Calculated properties

ilmenite-type magnesium metastannate(0001) (space group R-3), 18.8-Å-thick slab by PET-OMAD-S+D3(BJ) (machine-learned potential) -> specific surface energy 1.4 J m-2
WN (space group P63mc), (11-20) surface, 4.3 Å film by PET-MAD-S 1.6 (machine-learned potential) -> specific surface energy 1.6 J m-2
intermetallic FeCu<sub>4</sub>Al<sub>5</sub>(101) (space group P4/mmm), 11.5-Å-thick slab by r²SCAN (remark: doubtful: it includes the strain energy of another functional's geometry) -> specific surface energy 1.8 J m-2
beta-iron monoboride(001) (space group Pnma), 6.0-Å-thick slab by SevenNet-0 (machine-learned potential) -> specific surface energy 2.6 J m-2
ThB<sub>6</sub> (thorium hexaboride) (space group Pm-3m), (311) slab, 3.7-Å-thick slab by r²SCAN -> specific surface energy 2.3 J m-2
GaAlSbAs(11-20) (space group R3m), 4.2-Å-thick slab by r²SCAN+D3(BJ) (remark: doubtful: it includes the strain energy of another functional's geometry) -> specific surface energy 0.6 J m-2
corundum-type indium oxide(0001) (space group R-3c), 7.3-Å-thick slab by SevenNet-0+D3(BJ) (machine-learned potential) -> specific surface energy 1.2 J m-2
indium aluminum antimonide (InAlSb<sub>2</sub>) (space group P3m1), (11-20) slab, 6.7-Å-thick slab by GGA-PBEsol -> specific surface energy 0.5 J m-2